First-principles data

beta-Ga$_2$O$_3$ (C2/m), H at an interstitial site adjacent to Zn incorporated on the Ga sublattice, charge +1, spin 1/2, on the Ga site with 4 O at a mean 1.84 Å, about C1 symmetry, nucleus: O with 3 Ga at 1.86 to 2.01 Å, 2.43 Å from the atom with the most spin / r2SCAN on HSE06 geometries (remark: in a test radical the isotropic part was over 25% off the all-electron value) / ¹⁷O hyperfine coupling (A$_{xx}$ + A$_{yy}$ + A$_{zz}$)/3 -52.6 MHz / anisotropic ¹⁷O hyperfine coupling constant b (A∥ = a + 2b) -37.7 MHz
rutile TiO$_2$ (P4$_2$/mnm), Ru incorporated on the Ti sublattice, charge +2, spin 1, about C2 symmetry, nucleus: O with 1 Ru at 1.93 Å and 2 Ti at 1.98 to 2.03 Å, 1.93 Å from the atom with the most spin, mean of 2 alike / r2SCAN on HSE06 geometries (remark: in a test radical the isotropic part was over 25% off the all-electron value) / ¹⁷O hyperfine coupling (A$_{xx}$ + A$_{yy}$ + A$_{zz}$)/3 -9.40 MHz / anisotropic ¹⁷O hyperfine coupling constant b (A∥ = a + 2b) -6.68 MHz